Simulation summary

| Crystal | Space group | Functional | Result |
|---|---|---|---|
| ordered Rb0.5Na0.5MgF3 | R3, no. 146 | r²SCAN | energy relative to competing phases 35 meV atom⁻¹ |
| Nb2Te | P4/mmm, no. 123 | r2SCAN+D4 | energy relative to competing phases 16 meV atom⁻¹; N(EF) 0.79 per eV per atom |
| BeSi2CN2 | Cm, no. 8 | r²SCAN | energy relative to competing phases 108 meV atom⁻¹ |
| RbAlSi2O6 | C2221, no. 20 | r²SCAN | energy relative to competing phases 15 meV atom⁻¹ |
| Hf5SbTe4 | Amm2, no. 38 | rev-vdW-DF2 | energy relative to competing phases 21 meV atom⁻¹ |
| Na2TiO3 | C2/c, no. 15 | r2SCAN+rVV10 | energy relative to competing phases 34 meV atom⁻¹ |
| Li2Pd | P-3m1, no. 164 | r²SCAN | energy relative to competing phases -27 meV atom⁻¹; N(EF) 0.23 per eV per atom |
| half-Heusler MgAgSb | - | r²SCAN | energy relative to competing phases 35 meV atom⁻¹ |
| CdGeP2S6 | R3, no. 146 | r2SCAN+D4 | energy relative to competing phases 88 meV atom⁻¹ |
| BiNbO4 | C2/c, no. 15 | r2SCAN+rVV10 | energy relative to competing phases 10 meV atom⁻¹ |
| ordered SbI1.5Cl1.5 | R3, no. 146 | r2SCAN+rVV10 | energy relative to competing phases 44 meV atom⁻¹ |
| LiThCuP2 | P3m1, no. 156 | r²SCAN | energy relative to competing phases 30 meV atom⁻¹ |